Simulation summary

H at the Σ3 (111)[1-10] symmetric tilt grain boundary in bcc Mo, boundary loaded with 1.45 solute atoms per nm² by PBEsol (remark: the same calculation in r2SCAN missed its lab check) -> segregation energy at the most stable site, relative to the most stable site in bulk Mo (negative = bound) -0.98 eV